At the DFT (PBEsol) level, Ga₆PN₂As₃ (P31m) (remark: doubtful: it includes the strain energy of another functional's geometry) shows a mixing energy relative to Ga₂PAs and Ga₂NAs in the P3m1 structure of -18.54 meV per atom.